[r²SCAN+rVV10] short-circuited Mo(110)/HfO2(001)/Mo(110) capacitor with a polar Pca2_1 film, 8 cation planes thick, bcc Mo strained to fit the film, abrupt single-domain model, polarization counted from cubic fluorite, with 1/2 O added and 1/2 H added for each outermost cation at its top interface, polarized toward the top interface, at the interface that the polarization points toward (remark: not checked against measurements): number of contacts per unit area between film Hf and electrode Mo atoms = 26.7 per nm², shortest contact distance between film Hf and electrode Mo atoms = 2.95 Å, average Hf(film)–Mo(electrode) contact distance = 3.33 Å
[HISS] O vacancy near the interface of ZrO2/SiO2 on Si(001), 1.8 Å into amorphous ZrO2 from interface 3 (the second SiO2/ZrO2 interface), site bonded to 3 Zr (remark: one site in one model; the glass itself may hold the carrier; a lower structure may be missing; the same calculation in HSE06 missed its lab check): (+2/+1) charge transition level above the Si VBM = 1.14 eV
[rev-vdW-DF2] the reaction RhCl2* → RhCl* + Cl* on Al/Rh-terminated RhAl(110) precovered with 4.9 I per nm², 1.01 nm² cell (remark: this method missed its lab check on clean surfaces' barriers; the saddle has no imaginary mode on a rigid slab): ETS − EIS, with the adsorbed reactant as initial state = 0.26 eV, activation energy of the reverse reaction from the separately adsorbed products = 0.71 eV, ETS(covered) − ETS(clean), both relative to the gas phase = 0.87 eV
[r²SCAN+rVV10] La/V co-substituted Pca2₁ Hf0.5Zr0.5O2 (La on 9.38% of cation sites, V on 9.38% of cation sites), zero stress, single Hf13Zr13La3V3O64 SQS, single domain, axis 1 ∥ long axis, axis 3 ∥ P (fluorite reference) (remark: not checked against measurements; the polar phase is strongly distorted; functionals disagree widely): piezoelectric strain coefficient d33,f of a laterally clamped film, along c = -10.62 pm/V
[B3LYP-D4/C-PCM] second transition state in the aqueous cleavage of the Si-Si bond of SiH3-SiH3 (a cluster model of silicon) by HF2⁻, 1 further explicit water, etchant at 1 mol/L, associative path; at this point: Si-Si breaks and 2 H transfers: internuclear distance of the scissile Si–Si bond to the leaving group = 3.556 Å, imaginary-mode frequency νi (magnitude) = 1306 cm-1
[HISS + one-dimensional multiphonon theory with HSE06 coupling] InGaZnO4 in P2/m, No. 10, antisite Zn on the Ga sublattice complexed with W on the In site, ordered cation arrangement, at the In site with 6 O nearest neighbours, mean distance 2.19 Å, net magnetization 1 μB in charge state +1 and 2 μB in charge state 0, metastable structure in charge state +1 (remark: other routes probably dominate; such values missed their lab check badly, and real capture can be far faster): electron-capture cross section of the +1 charge state at room temperature, direct multiphonon process = 5.9e-15 cm²
[LDA on r²SCAN+rVV10 geometries] Pt(111)/Pca2_1-Hf0.5Zr0.5O2(111)/Pt(111) junction in short circuit, 6 cation planes thick, ordered alloy, fcc Pt strained to fit the film, abrupt single-domain model, polarization counted from cubic fluorite, with 1 O added for each outermost cation at its top interface, at the top electrode (remark: the same calculation in r2SCAN+rVV10 missed its lab check; an electrode reconstructed; includes any change in the interface's bonding): Φn(P away from electrode) − Φn(P toward electrode) = -0.26 eV
[ωB97M-V/C-PCM//B3LYP-D4] the aqueous cleavage of the Zr-O bond of Zr(OH)3-OZr(OH)3 (a cluster model of ZrO2) by HF, no further explicit waters, etchant at 1 mol/L, a path on which the metal first binds the new group (remark: this method missed its lab check; the metal has fewer neighbors than in many solids, so may react far more easily than its film; the metal may hold too few waters; ωB97M-V's barriers on metals are below measured ones; forms with a further bridge, which can be much lower, were left out): Gibbs free energy barrier at 25 °C (largest rise from the reactants or any preceding minimum) = 78.2 kJ mol⁻¹, base-10 logarithm of the per-bond Eyring rate in s⁻¹ at 25 °C and an etchant concentration of 1 mol L⁻¹ = -0.9
[HSE06 hybrid DFT] interstitial O near the interface of amorphous ZrO2 on amorphous SiO2, 0.6 Å into the amorphous ZrO2 from interface 1, bonded to 2 O at charge +2, bonded to 2 Si + 1 Zr at charge -2 (remark: one site in one model; a metastable level; includes a wider rearrangement of the stack; the defect moves or rebonds away from this site; not converged with the cell's size; its depth differs with its charge; this method missed its lab check): Et − Ev (0/-1), a-ZrO2 = 2.30 eV, E_CBM(a-ZrO2) − ε(0/-1) = 2.76 eV, Et − Ev (0/-1), a-SiO2 = 3.06 eV, E_CBM(a-SiO2) − ε(0/-1) = 4.41 eV
[PBEsol on HSE06 geometries] periclase (MgO), Au on the Mg site, charge 0, spin 1/2, about D4h symmetry, nucleus: Mg with 6 O at 1.93 to 2.13 Å, 4.3 Å from the atom with the most spin, mean of 2 alike: e²qQ/h for ²⁵Mg = -10.4 MHz, Voronoi atomic spin population ρ = -0.001 electrons
[r²SCAN+rVV10] single Nb atom on S-deficient freestanding monolayer 1T-ZrS2, with a closest pair of S atoms removed from the top and bottom surfaces (remark: not checked against measurements; the empty opening is metastable): trans-sheet penetration energy barrier measured from the as-landed position = 1.65 eV
[B3LYP-D4/C-PCM] first transition state in the aqueous cleavage of the Ga-N bond of Ga(OH)2(H2O)-NHGa(OH)2(H2O) (a cluster model of GaN) by NH2OH (by its O), 3 further explicit waters, etchant at 1 mol/L, a path on which the metal first binds the new group; at this point: Ga-O forms: imaginary-mode frequency νi (magnitude) = 83 cm-1
[rev-vdW-DF2] dissociation of adsorbed cyclo[C(CH3)N(CH3)SiHN(CH3)] into adsorbed cyclo[C(CH3)N(CH3)SiN(CH3)] and adsorbed H on the Ni/Si-terminated NiSi(010) slab (axis convention b < a < c): transition-state Si–H bond length for the bond being broken = 1.61 Å, TS imaginary mode frequency with a frozen slab (absolute value) = 800 cm-1, total net Bader charge of the adsorbed species in the TS geometry = -0.89 e, zero-point vibrational energy correction to the forward reaction barrier = -0.06 eV
[r2SCAN meta-GGA] a-Ga-Zn-O (cation ratio Ga:Zn = 5:1), H atom (neighbours Ga at 1.56 Å (which has 3 O); nearest O at 2.43 and 2.48 Å) at an O vacancy holding one H (charge +1; as H on metal; the missing O was bonded to 3 Ga; nearest metals Ga at 1.7 Å, Ga at 2.3 Å, Ga at 2.5 Å, Ga at 2.9 Å and Ga at 3.3 Å) (remark: such values missed their lab check, which had only other elements; a learned potential made the glass): nuclear quadrupole coupling constant C_Q of ²H = 0.076 MHz, asymmetry parameter of the nuclear quadrupole interaction = 0.17
[r2SCAN meta-GGA] 4H-SiC (P63mc) with Ti on 1.56% of the Si sites (7.6×10²⁰ cm⁻³), periodic array of neutral dopants, site beside 4 C (quasi-cubic), at the undoped r2SCAN lattice, a competing form, moved to the site beside 4 C (hexagonal), site symmetry 3m (remark: not checked against measurements): ΔE relative to the most stable form with 3m site symmetry = 0.11 eV, mean Ti nearest-neighbour bond length = 2.000 Å, smallest interatomic separation between Ti and its nearest neighbors (NN) = 1.998 Å, longest bond length around Ti = 2.000 Å, Ti displacement from the substitutional site = 0.00 Å
[r²SCAN on HSE06 geometries] diamond-cubic Ge in Fd-3m, Hg on Ge's site, at the measured lattice, charge 0, spin 1, about C3v symmetry, nucleus: Ge with 4 Ge at 2.42 to 2.45 Å, 4.1 Å from the atom with the most spin, mean of 3 alike (remark: the ground state is unsure; probably depends on the cell's size; sensitive to the k-mesh; the isotropic part lacks core polarization): isotropic ⁷³Ge hyperfine constant = 0.33 MHz, anisotropic ⁷³Ge hyperfine coupling constant b (A∥ = a + 2b) = -0.23 MHz
[HISS] a Ga vacancy near the interface of pseudomorphic Al0.5Ga0.5N on GaN(0001), 4.2 Å into the GaN from interface 2, the N face, (000-1), of GaN against Al0.5Ga0.5N, at a site bonded to 4 N (remark: one site in one model; a metastable level in HSE06; a broken-symmetry spin state; the same calculation in HSE06 missed its lab check): Et − Ev (+1/0), GaN = 1.25 eV
[r²SCAN+rVV10 on rescaled r²SCAN geometries] TaB2 in P6/mmm, No. 191, bound Cl–vacancy pair, with the vacancy on the Ta site,, Cl coordinated by 10 B and 2 Ta (remark: not checked against measurements; the real crystal is probably full of vacancies, unlike this ideal one; the small cell strains the interstitial, raising its energy): ZPE-uncorrected E_bind(Cl_i–vacancy) with attraction taken as positive = 4.48 eV, energy released when the vacancy captures an interstitial Cl atom (positive if exothermic, with r²SCAN zero-point correction) = 4.52 eV
[rev-vdW-DF2] the reaction RuCp2* → Ru(cyclo[CCHCHCHCH])(Cp)* + H* on Al-terminated RuAl(100) precovered with 14.9 Al per nm², 1.61 nm² cell (remark: this method missed its lab check on clean surfaces' barriers; the layer is metastable; DFT didn't follow the whole path; it binds differently on the clean surface): ETS(covered) − ETS(clean), both relative to the gas phase = -0.09 eV
[r²SCAN+rVV10] unmodified (10-10) surface of B4-type (wurtzite) ZnO, ligand transfer O* + WOF4 → O-WOF3* + F*, which hands F to a top Zn atom (originally bonded to 3 O), surface unit cell of 1.34 nm²: zero-point energy correction to the activation barrier, relative to the adsorbed state = -0.02 eV, difference in zero-point vibrational energy between the transition state and the separated reactants = 0.00 eV, ZPE correction to E_ads before reaction = 0.02 eV, reaction ZPE change, ΔZPE_rxn (product minus separated reactants) = -0.01 eV
[r²SCAN ΔSCF on HSE06+D3(BJ) geometries] amorphous Al2O3 on monolayer WSe2, O atom (bonded to 2 Al at 1.74 to 1.84 Å with an angle of 106°; 0.0 Å from the defect's centre; 1.4 Å into the amorphous Al2O3 from the interface) at an O dangling bond (backed by one Al) (charge -1; 1.4 Å into the amorphous Al2O3 from the interface) in a stack (remark: atoms' shifts narrowly missed their lab check; one small model of the interface; includes a wider rearrangement of the stack; a bond of the stack has broken): O 1s core-level shift relative to the same atom in the defect-free structure = -2.03 eV
[r2SCAN meta-GGA] substitutional fluorine impurity (F_O) in amorphous In-Ga-Zn-O of composition In:Ga:Zn = 4:1:1, charge state +1, fluoride ion, bond lengths F–Ga 2.15 Å, F–In 2.29 and 2.33 Å (remark: a learned potential made the glass): highest harmonic LVM wavenumber of the defect in a rigid host = 323 cm-1, net charge on that F (Bader partitioning) = -0.81 e
[HISS] near-interface interstitial H atom in the HfO2-on-GaAs(110) stack, 1.7 Å into the amorphous HfO2 from interface 2, the lower (110) face of GaAs against HfO2, bonded to 1 O at charge +1, bonded to 1 Ga + 1 Hf at charge -1 (remark: one site in one model; shallow levels aren't counted; its depth differs with its charge): thermodynamically stable charge state for EF at the GaAs valence band maximum = 1 e, q (EF at GaAs CBM) = -1 e
[DD-r²SCAN] 4H-SiC in P63mc, Sc on Si's site next to Sc on Si's site, on the quasi-cubic site of Si and the quasi-cubic site of Si, net spin 1 μB at charge -1 and 0 μB at charge -2 (remark: the pair isn't bound at some charges): generalised configuration coordinate offset ΔQ between the -1 and -2 charge states = 0.85 amu^½ Å, maximum atomic displacement between charge states -1 and -2 = 0.09 Å
[TASK on r²SCAN geometries] Si (Fd-3m) with Be on 1.56% of the Si sites (7.7×10²⁰ cm⁻³), periodic array of neutral dopants, at the undoped r2SCAN lattice, no spin-orbit coupling (remark: not checked against measurements): band velocity at the Fermi surface normalized to the undoped band's (corrected for the dopant array's band folding) = 0.96, unfolded-band spectral weight at kF = 72 %, Be contribution to the band at the Fermi level = 7.4 %, contribution of the replaced host atom to the band at the Fermi surface before doping = 1.6 %
[r²SCAN ΔSCF on r²SCAN+rVV10 geometries] a-HfO2 (6.7 OH/nm²), Si atom (in SiH2; bonded to 2 H, and to 2 O of the surface) of reacted SiH2 (turned into H3OSi (with OH from the slab, on O)), at a coverage of 0.84/nm² (remark: not checked against measurements; one small patch, and a learned potential made the glass; other products may be lower; less sure, as electrons probably drifted into a level that the hole pulls down): Si 2p3/2 binding energy shift relative to Si bonded to 2 H in gas-phase SiH2 = -2.34 eV, screening contribution to the Si 2p3/2 binding energy shift with respect to Si bound to 2 H atoms in gaseous SiH2 = -1.91 eV
[RPBE//rev-vdW-DF2] Al(CH3) on Al/Co-terminated CoAl(110) with 14.3 preadsorbed Al atoms/nm², 0.91 nm² surface supercell (remark: the same calculation in rev-vdW-DF2 missed its lab check on clean surfaces): reaction energy of formation from solid aluminum, gaseous CH4 and gaseous H2 = 0.05 eV, ΔΔE_ads vs. clean surface (positive = weaker binding) = 0.67 eV
[harmonic transition-state theory on r²SCAN+rVV10//rev-vdW-DF2] Hf(HF)(NH)F2* fragmentation step giving Hf(NH)F2* + HF* on a HfN(100) slab with an Hf/N mixed termination (remark: the same calculation in rev-vdW-DF2 missed its lab check on barriers; freeing the products takes more than this barrier; no saddle, as the path falls straight to the products; a reactant or product has no intact minimum): log10 of the forward rate constant in s⁻¹ at 200 °C = 12.0, log10 of the forward rate constant in s⁻¹ at 300 °C = 12.2, log10 of the forward rate constant in s⁻¹ at 400 °C = 12.3
[r2SCAN meta-GGA] amorphous oxide with a metal composition of In:Ga:Zn = 2:1:2, In atom (bonded to 5 O; 3.11 Å from the defect) at an O vacancy holding one H (charge +1; as H on metal; the missing O was bonded to 2 Ga and 1 Zn; nearest metals Ga at 1.7 Å, Zn at 2.1 Å, Ga at 2.8 Å, Zn at 2.9 Å and In at 3.4 Å) (remark: such values missed their lab check, which had only other elements; a learned potential made the glass; includes a lasting rearrangement of the glass): ¹¹⁵In quadrupolar coupling constant C_Q = -137 MHz, asymmetry parameter of the nuclear quadrupole interaction = 0.26
[r2SCAN meta-GGA] fcc Ir Σ3(112)[1-10] symmetrical tilt grain boundary with Ru solute, preferred segregation site, areal solute density 1/0.72 nm⁻²: smallest Ru-Ir spacing around the Ru solute = 2.65 Å, Ru solute charge from Bader analysis = 0.37 e, Voronoi volume of the Ru solute = 13.9 Å³
[ωB97M-V/SMD//B3LYP-D4] breaking of the Si–O bond of Si(CH3)2–O by H3PO4 in aqueous solution, in the Si(CH3)2O(SiH2O)2 ring representing a low-k organosilicate, extra explicit H2O: 3, etchant: 1 mol/L, pathway: direct, no adduct (remark: this method missed its lab check): reactant-complex free energy at 25 °C, referenced to the free reactants = 29.6 kJ mol⁻¹, free energy of activation (ΔG‡) measured from the separate reactants for replacing one Si-O bond by a new Si-O bond with 3 hydrogen transfers at 25 °C = 98.5 kJ mol⁻¹, free energy of the product complex with respect to the isolated reactants at 25 °C = 7.5 kJ mol⁻¹
[HSE06 hybrid DFT] diamond cubic Si in Fd-3m, Au on Si's site next to interstitial vanadium (V, which isn't a vacancy), charge +2, spin 1, about C2v symmetry, nucleus: Si with 4 Si at 2.35 to 2.42 Å and 1 V at 2.77 Å, 2.77 Å from the atom with the most spin, mean of 4 alike (remark: the isotropic part lacks core polarization): isotropic hyperfine interaction with the ²⁹Si nucleus = -1.33 MHz, b(²⁹Si) (A∥ = a + 2b) = -4.11 MHz